Calculated properties

Formula & Space group & Case & Method & Result \\
\hline
Fe2Co5Si & Pbam & - & r²SCAN & density of states within about 0.4 eV of the Fermi energy 0.600 states/eV per atom; spin polarisation in the vicinity of the Fermi level -39.76 %; max. atomic spin moment ms 3.002 μB \\
Hf3O & P6_322 & - & r²SCAN & density of states within about 0.4 eV of the Fermi energy 0.505 states/eV per atom \\
ScGeTe3 & - & I substituting for Te (next to 3 Ge and 3 Sc) in a sheet, 1/12 substitution & r²SCAN & density of states within about 0.4 eV of the Fermi energy 0.388 states/eV per atom \\
Zr2RuPd & P4/mmm & neutral antisite Zr on the Pd sublattice, periodic cell with 32 atoms & HISS & density of states within about 0.4 eV of the Fermi energy 0.649 states/eV per atom \\
Ti2Mo2N3 & I4/mmm & - & PBEsol & density of states within about 0.4 eV of the Fermi energy 0.408 states/eV per atom \\
ZrTa3Ir4Si4 & Pm & - & vdW-DF-cx & density of states within about 0.4 eV of the Fermi energy 0.415 states/eV per atom \\
AlB2-type TiB2 & P6/mmm & - & HSE06 & density of states within about 0.4 eV of the Fermi energy 0.105 states/eV per atom \\
NbMoSe2Te2 & P-6m2 & neutral vacancy on the Nb sublattice, periodic cell with 24 atoms & rev-vdW-DF2 & density of states within about 0.4 eV of the Fermi energy 0.526 states/eV per atom \\
TiSnPt2Se8 & P-1 & Sb substituting for Pt, 1/4 substitution & LDA & density of states within about 0.4 eV of the Fermi energy 0.288 states/eV per atom \\
Zr5Al2Sb & Fmmm & - & r²SCAN & density of states within about 0.4 eV of the Fermi energy 1.050 states/eV per atom \\
NbTi3O8 & Pmm2 & neutral Ti interstitial, 24-atom cell & r²SCAN & density of states within about 0.4 eV of the Fermi energy 0.615 states/eV per atom \\
WAs2 & C2/m & - & rVV10 & density of states within about 0.4 eV of the Fermi energy 0.412 states/eV per atom \\
Co3CuS8 & R-3 & Te substituting for S (next to 3 Co and 1 S), 1/16 substitution & rev-vdW-DF2 & density of states within about 0.4 eV of the Fermi energy 0.576 states/eV per atom \\
La2PdSi3 & Fmmm & - & HSE06 & density of states within about 0.4 eV of the Fermi energy 0.388 states/eV per atom \\
ZrRuPdGa & I-4m2 & - & HISS & density of states within about 0.4 eV of the Fermi energy 0.222 states/eV per atom \\
CuAl7 & P4/mmm & - & LDA & density of states within about 0.4 eV of the Fermi energy 0.361 states/eV per atom \\